| Compound | Symmetry | System | Theory | Remark | Result |
|---|---|---|---|---|---|
| m-HfO2 | - | Mg_Hf–S_O center, charge +2, at a 3-fold site of O, C1 symmetry, local vibrational mode: the highest of 2, mainly a stretch of O-S | RPBE at r²SCAN's lattice | its lab check passed, but had no case like this | harmonic wavenumber 905 cm-1 |
| α-cristobalite SiO2(101) with 4.9 single silanols per nm² | - | band of the antisymmetric C-H stretch of CH2 bonded to C and Zn (mixed with the antisymmetric C-H stretch of CH3 bonded to C; one mode per cell) at the reacting site after the step Hf-O-H* + ZnEt2 → Hf-O-ZnEt* + C2H6 (earlier: HfCl4 binds at O-H and loses Cl as HCl, then H2O replaces the grafted group's Cl with OH, releasing HCl (three times)), 1.6 nm² cell | PBEsol | such values missed their lab check in r2SCAN+rVV10; another conformer than in r2SCAN+rVV10; the product may have lower forms | harmonic wavenumber 2993 cm-1 |
| (100)-oriented orthorhombic Hf0.5Zr0.5O2 on amorphous SiO2 | - | O atom (bonded to 1 Si at 1.63 Å, 1 Hf at 2.09 Å and 1 Zr at 2.33 Å; 3.2 Å from the defect's centre; at the interface) at an O vacancy with added H (charge 0; spin moment 1 μB; 0.7 Å into the orthorhombic Hf0.5Zr0.5O2 from the interface) in a stack | r²SCAN ΔSCF on HSE06 geometries | atoms' shifts narrowly missed their lab check; one small model of the interface; the alloy is an ordered stand-in; the mean of any spin-split line | core-level O 1s binding-energy shift (relative to the mean line inside the orthorhombic Hf0.5Zr0.5O2 without the defect) 0.41 eV |
| ZnO | P6_3mc | WZ, uniaxial strain ⊥ (10-10), laterally clamped | RPBE | - | true tensile stress (at 1.2% tensile strain) 2.04 GPa; true tensile stress (at 3% tensile strain) 5.11 GPa; true tensile stress (at 6% tensile strain) 9.81 GPa; true tensile stress (at 9% tensile strain) 13.9 GPa; true tensile stress (at 12% tensile strain) 17.0 GPa; true tensile stress (at 13.5% tensile strain) 17.8 GPa |